{"compound": "Ti₂₉TaN₃₁", "space_group": "P3m1", "method": "DFT (r2SCAN)", "V/N [Å³ per atom]": 10}
{"compound": "Bi₂MgO₄", "space_group": "P4₂/mbc", "method": "r2SCAN+rVV10", "V/N [Å³ per atom]": 16}
{"compound": "GeAs", "space_group": "C2/m", "method": "DFT (r2SCAN)", "shear modulus of elasticity [GPa]": 18, "Young's modulus [GPa]": 44}
{"compound": "NaCl-type PmN", "method": "DFT (r2SCAN)", "V/N [Å³ per atom]": 17}
{"compound": "SnF₃", "space_group": "R3̄", "method": "a fit to the RPA's screening (on r2SCAN's bands)", "range-separation parameter of the model dielectric function [Å⁻¹]": 1.26}
{"compound": "Te2O5", "space_group": "P21", "system": "(001) surface", "method": "r2SCAN+rVV10", "depth of the conduction band minimum below the vacuum level in semilocal DFT [eV]": 5.10, "depth of the valence band maximum below the vacuum level in semilocal DFT [eV]": 7.62}
{"compound": "Cd₆GeTe₈", "space_group": "F4̄3m", "method": "hybrid DFT (HSE06)", "computed direct band gap [eV]": 0.18}
{"compound": "La₂HfO₅", "space_group": "Pnma", "method": "hybrid DFT (HSE06)", "computed Eg [eV]": 5.6}
{"compound": "TaNbPt4", "space_group": "C2/m", "system": "(11-2) surface", "method": "RPBE", "hydrogen adsorption energy calculated with the RPBE functional [eV]": -0.33}
{"compound": "Zr₃Sn₂C₂", "space_group": "R3̄m", "method": "DFT (r2SCAN)", "shear modulus of elasticity [GPa]": 85, "Young's modulus [GPa]": 211}
{"compound": "Ta₂MoHg", "space_group": "P4/nmm", "method": "DFT-PBEsol", "V/N [Å³ per atom]": 18}
{"compound": "Mn₂InN", "space_group": "P6₃/mmc", "method": "DFT (r2SCAN)", "magnetic moment [μ_B/atom]": 0.0}